Relaxed structures from a DFT study of cleavage through a sheet of interstitial B in the (111) plane of CoSi2 (Fm-3m); fluorite-type structure, 2.05 B per nm² or 1 per 4 primitive cells of the plane, neutral cell, cut between atomic planes 1.53 Å apart, with Si outermost on both sides

They can include metastable forms, forms that only their symmetry keeps from distorting, and reference structures, such as a clean host or a free molecule. Many lattices were held, and may come from another functional. Learned potentials proposed many of the starting structures, and made any amorphous part.

A slab (1 B, 16 Co and 32 Si atoms), relaxed in r2SCAN with the first 16 atoms held:
49
Lattice="7.5133 0 0 3.7567 6.5068 0 0 0 23.2" pbc="T T F"
Co 3.758 2.169 10.084
Co 7.515 2.169 10.084
Co 5.636 5.422 10.084
Co 9.393 5.422 10.084
Si 0.001 0 10.851
Si 3.758 0 10.851
Si 1.879 3.253 10.851
Si 5.636 3.253 10.851
Si 3.758 2.169 12.385
Si 7.515 2.169 12.385
Si 5.636 5.422 12.385
Si 9.393 5.422 12.385
Co 0.001 0 13.151
Co 3.758 0 13.151
Co 1.879 3.253 13.151
Co 5.636 3.253 13.151
Si 1.879 3.253 6.388
Si 5.636 3.256 6.387
Si 3.76 6.506 6.387
Si 7.513 6.506 6.387
Co 1.879 1.084 7.034
Co 5.636 1.085 7.028
Co 3.758 4.338 7.034
Co 7.514 4.338 7.034
Si 3.758 2.169 7.794
Si 7.514 2.169 7.794
Si 5.636 5.422 7.79
Si 9.393 5.423 7.794
Si 1.879 1.086 9.335
Si 5.636 1.085 9.333
Si 3.756 4.337 9.335
Si 7.516 4.337 9.335
Si 1.879 1.069 13.928
Si 3.771 4.346 13.928
Si 7.501 4.346 13.928
Si 5.636 1.085 13.964
Si 1.879 3.253 15.211
Si 5.636 3.257 15.466
Si 3.761 6.505 15.466
Si 7.512 6.505 15.466
Co 5.636 1.085 16.333
Co 1.879 1.171 16.31
Co 3.683 4.295 16.31
Co 7.59 4.295 16.31
Si 5.636 5.422 16.854
Si 3.795 2.147 16.965
Si 7.477 2.147 16.965
Si 9.393 5.465 16.965
B 1.879 3.253 17.165

A periodic cell of the crystal with a sheet of the guest (1 B, 16 Co and 32 Si atoms), relaxed in r2SCAN with its height free:
49
Lattice="7.5133 0 0 3.7567 6.5068 0 -3.7567 -2.1689 12.4726" pbc="T T T"
Si 0.005 0.002 0.835
Si 3.751 0.003 0.836
Si 5.634 3.265 0.836
Si 1.877 3.259 0.863
Co 5.635 1.09 1.5
Co 1.877 1.099 1.621
Co 3.748 4.339 1.621
Co 7.519 4.339 1.622
Si 3.767 2.168 2.362
Si 7.502 2.168 2.362
Si 5.634 5.428 2.398
Si 9.391 5.44 2.362
Si 5.634 1.09 3.847
Si 1.877 1.081 3.922
Si 3.763 4.348 3.922
Si 7.504 4.348 3.922
Co 3.782 2.159 4.653
Co 7.484 2.159 4.653
Co 5.633 5.428 4.717
Co 9.39 5.46 4.653
Si 1.877 3.259 5.322
Si -0.008 0.009 5.468
Si 3.761 0.009 5.468
Si 5.634 3.252 5.468
Si 1.878 -1.079 7.003
Si -1.879 -1.043 6.954
Si -0.032 2.156 6.954
Si 3.788 2.156 6.955
Co 1.878 3.258 7.542
Co -0.003 0.006 7.819
Co 3.759 0.006 7.819
Co 5.635 3.256 7.819
Si 1.878 1.068 8.514
Si 3.775 4.354 8.514
Si 7.495 4.353 8.515
Si 5.635 1.09 8.615
Si 1.879 3.258 9.604
Si 0.003 0.003 10.136
Si 3.756 0.002 10.136
Si 5.637 3.261 10.136
Co 1.88 1.234 10.941
Co 3.633 4.269 10.941
Co 7.644 4.267 10.941
Co 5.636 1.089 10.957
B 1.882 3.256 11.463
Si 1.88 -1.08 11.66
Si -1.877 -1.016 11.819
Si -0.054 2.141 11.819
Si 3.813 2.142 11.819
